Simulation summary

Compound; Space group; System; Method; Remark; Result
GaP; #216; recoiling Ga atom, bonded to 4 P, 144-atom cell at 0 K, kicked about 3° off [111], 3° from pointing at a bonded neighbour, on a line that passes 0.1 Å from the P atom 2.4 Å ahead, one trajectory after a recoil of 14.3 eV; r²SCAN molecular dynamics; -; "displacement of the primary knock-on atom from its lattice site at 6.63 fs 0.41 Å; displacement of the primary knock-on atom from its lattice site at 8.52 fs 0.52 Å; displacement of the primary knock-on atom from its lattice site at 12.66 fs 0.74 Å; displacement of the primary knock-on atom from its lattice site at 17.6 fs 0.92 Å; displacement of the primary knock-on atom from its lattice site at 25.84 fs 1.11 Å; displacement of the primary knock-on atom from its lattice site at 38.61 fs 1.28 Å"
GaN; #186; recoiling N atom, wurtzite structure, bonded to 4 Ga, 192-atom cell at 0 K, kicked about 3° off the line of one of its bonds, towards that neighbour, 3° from pointing at a bonded neighbour, 71° from the c axis, on a line that passes 0.1 Å from the Ga atom 1.9 Å ahead, one trajectory after a recoil of 29.7 eV; r²SCAN molecular dynamics; -; "displacement of the primary knock-on atom from its lattice site at 294.33 fs 4.31 Å; displacement of the primary knock-on atom from its lattice site at 438.19 fs 4.50 Å"
WSe2; -; recoiling W atom, 2H polytype, bonded to 6 Se, 150-atom cell at 0 K, at r2SCAN+rVV10's lattice, kicked about 3° off [10-10], 65° from pointing at a bonded neighbour, on a line that passes 1.5 Å from the W atom 2.9 Å ahead, one trajectory after a recoil of 29.7 eV; r²SCAN molecular dynamics; -; "displacement of the primary knock-on atom from its lattice site at 97.07 fs 2.59 Å; displacement of the primary knock-on atom from its lattice site at 145.83 fs 2.73 Å; displacement of the primary knock-on atom from its lattice site at 212.35 fs 2.96 Å; displacement of the primary knock-on atom from its lattice site at 317.51 fs 3.07 Å; displacement of the primary knock-on atom from its lattice site at 469.41 fs 2.65 Å; displacement of the primary knock-on atom from its lattice site at 707.26 fs 2.84 Å"
InGaZnO4; -; recoiling O atom, layered, Ga/Zn-ordered structure, axes b < a < c, bonded to 1 Ga and 3 In, 182-atom cell at 0 K, kicked about 3° off [010], 43° from pointing at a bonded neighbour, on a line that passes 0.2 Å from the O atom 3.3 Å ahead, one trajectory after a recoil of 15.7 eV; r²SCAN molecular dynamics; may be off, as a trajectory didn't conserve energy well; "displacement of the primary knock-on atom from its lattice site at 2.45 fs 0.34 Å; displacement of the primary knock-on atom from its lattice site at 4.09 fs 0.55 Å; displacement of the primary knock-on atom from its lattice site at 5.74 fs 0.76 Å; displacement of the primary knock-on atom from its lattice site at 8.33 fs 1.07 Å; displacement of the primary knock-on atom from its lattice site at 12.17 fs 1.45 Å; displacement of the primary knock-on atom from its lattice site at 18.64 fs 2.02 Å"
MoS2; -; recoiling S atom, 2H polytype, bonded to 3 Mo, 150-atom cell at 0 K, at r2SCAN+rVV10's lattice, kicked about 3° off the line of one of its bonds, towards that neighbour, 3° from pointing at a bonded neighbour, 47° from the c axis, on a line that passes 0.1 Å from the Mo atom 2.4 Å ahead, one trajectory after a recoil of 24.8 eV; r²SCAN molecular dynamics; -; "displacement of the primary knock-on atom from its lattice site at 444.8 fs 5.50 Å; displacement of the primary knock-on atom from its lattice site at 661.67 fs 5.37 Å"
Sb2Te3; -; recoiling Te atom, tetradymite structure, bonded to 3 Sb, 140-atom cell at 0 K, at r2SCAN+rVV10's lattice, kicked about 3° off the line of one of its bonds, away from that neighbour, 86° from pointing at a bonded neighbour, 122° from the c axis, on a line that passes 1.2 Å from the Te atom 3.7 Å ahead, one trajectory after a recoil of 11.9 eV; r²SCAN molecular dynamics; -; "displacement of the primary knock-on atom from its lattice site at 7.85 fs 0.33 Å; displacement of the primary knock-on atom from its lattice site at 10.52 fs 0.44 Å; displacement of the primary knock-on atom from its lattice site at 15.9 fs 0.67 Å; displacement of the primary knock-on atom from its lattice site at 24.13 fs 1.00 Å; displacement of the primary knock-on atom from its lattice site at 35.54 fs 1.45 Å; displacement of the primary knock-on atom from its lattice site at 51.55 fs 2.00 Å"